SCAN predicts that a (112̄0) slab of MgCN₂ (magnesium carbodiimide) (R3̄m, rhombohedral) (8.2 Å thick) (remark: doubtful: it includes the strain energy of another functional's geometry) has a γ_surf of 0.83 J/m². PBEsol predicts that a (110) slab of Al1 Ce1 (Cmcm, orthorhombic) (20.2 Å thick) has a γ_surf of 1.28 J/m². PET-OMat-S (machine-learned potential) predicts that a (112̄0) slab of Ag1 Co3 Ni2 (P6̄m2, hexagonal) (6.4 Å thick) has a γ_surf of 1.82 J/m². HISS gives a (110) slab of ordered Sn₀.₈Ge₀.₂Se (I4, tetragonal) (13.1 Å thick) (remark: doubtful: it includes the strain energy of another functional's geometry) a γ_surf of 0.12 J/m². r2SCAN predicts that a (101̄0) slab of Au1 Cu3 Sn4 (P3̄m1, trigonal) (7.2 Å thick) has a γ_surf of 0.82 J/m². TPSS gives the (001) surface of IrPTe (P21/c) (6.0 Å film) (remark: doubtful: it includes the strain energy of another functional's geometry) a γ_surf of 0.88 J/m². PET-OMAD-S (machine-learned potential) gives a (101) slab of Al4 Hf1 Ti2 (I4/mmm, tetragonal) (16.6 Å thick) a γ_surf of 1.79 J/m². PBEsol gives a (101̄0) slab of Al1 Cu4 (P3̄m1, trigonal) (9.1 Å thick) a γ_surf of 1.29 J/m². HSE06 gives a (112̄0) slab of ordered W₀.₅Mo₀.₅Ge (P6̄m2, hexagonal) (6.3 Å thick) (remark: doubtful: it includes the strain energy of another functional's geometry) a γ_surf of 2.36 J/m². MACE-MPA-0 (machine-learned potential) predicts that a (111) slab of Hf6 N1 Zr2 (Fm3̄m, cubic) (15.4 Å thick) has a γ_surf of 1.54 J/m². PBEsol gives the (110) surface of Pt2Ni8Ga (C2/m) (3.5 Å film) a γ_surf of 2.56 J/m². LDA predicts that the (010) surface of RbBr2Cl (Cm) (5.1 Å film) (remark: doubtful: it includes the strain energy of another functional's geometry) has a γ_surf of 0.13 J/m². PBEsol gives a (112̄0) slab of As4 Cd1 In4 Se1 (R3m, rhombohedral) (4.3 Å thick) a γ_surf of 0.42 J/m². HSE06 predicts that the (010) surface of Pb3SSe2 (P21/m) (4.3 Å film) has a γ_surf of 0.17 J/m². HISS predicts that the (010) surface of Ag2CdGeSe3Te (Cm) (16.8 Å film) (remark: doubtful: it includes the strain energy of another functional's geometry) has a γ_surf of 0.33 J/m². HSE06 gives a (010) slab of Pb1 S1 Se1 Sn1 (P2₁/m, monoclinic) (6.3 Å thick) a γ_surf of 0.34 J/m². r2SCAN predicts that the (001) surface of Tl2CdGeSe4 (I-42m) (10.0 Å film) has a γ_surf of 0.76 J/m². r2SCAN predicts that a (100) slab of Al1 Ga2 Ru3 (Cmmm, orthorhombic) (8.4 Å thick) has a γ_surf of 2.09 J/m². PBEsol gives a (110) slab of Al1 Ru3 Ta4 (P4/mmm, tetragonal) (4.2 Å thick) a γ_surf of 2.38 J/m². r2SCAN+D3(BJ) predicts that a (100) slab of In1 Sc1 Zr1 (I4mm, tetragonal) (6.6 Å thick) has a γ_surf of 1.71 J/m². optB86b-vdW gives a (112̄0) slab of In1 S1 Se1 Zr1 (R3m, rhombohedral) (3.6 Å thick) (remark: doubtful: it includes the strain energy of another functional's geometry) a γ_surf of 0.66 J/m². PBEsol predicts that a (101) slab of Al2 In1 Ti3 (P4/mmm, tetragonal) (8.4 Å thick) has a γ_surf of 1.89 J/m². PBEsol gives a (100) slab of Cs1 K2 O4 Os1 (I4̄m2, tetragonal) (12.8 Å thick) a γ_surf of 0.37 J/m². r2SCAN gives a (001) slab of Au3 V1 (P4/nmm, tetragonal) (13.3 Å thick) a γ_surf of 1.18 J/m². SevenNet-0 (machine-learned potential) gives the (10-10) surface of Mg3RhPt2 (P-3m1) (7.6 Å film) a γ_surf of 1.56 J/m². PBEsol predicts that the (100) surface of CuIn2AsSe2 (I-4m2) (8.4 Å film) has a γ_surf of 0.46 J/m². PBEsol predicts that a (101̄0) slab of Pt1 Sc6 Se2 (P6̄2m, hexagonal) (12.9 Å thick) has a γ_surf of 0.85 J/m². PBEsol predicts that a (100) slab of Cu2 S4 Si1 Sr1 (I4̄2m, tetragonal) (6.1 Å thick) has a γ_surf of 0.38 J/m². MS0 predicts that the (010) surface of BaAu2SnS4 (I222) (11.5 Å film) (remark: doubtful: it includes the strain energy of another functional's geometry) has a γ_surf of 0.10 J/m². HSE06 predicts that a (001) slab of Ga1 Ti2 (Cmcm, orthorhombic) (4.5 Å thick) (remark: doubtful: it includes the strain energy of another functional's geometry) has a γ_surf of 2.05 J/m². PET-OMat-S (machine-learned potential) gives the (110) surface of Ge4SeTe3 (P2/c) (10.4 Å film) (remark: doubtful: the cells may differ in a second way, such as a distortion that only some of them made, so their differences needn't come from the stated change) a γ_surf of 0.13 J/m². LAK predicts that the (001) surface of BaSn2O3 (Imma) (5.1 Å film) (remark: doubtful: it includes the strain energy of another functional's geometry) has a γ_surf of 0.29 J/m².